First-principles data

We ran r2SCAN on CFe2SnW in P4/mmm, no. 123 (remark: doubtful) and found that its largest spin moment on one atom is 2.234 μB and its Poisson's ratio (Hill average) is 0.279.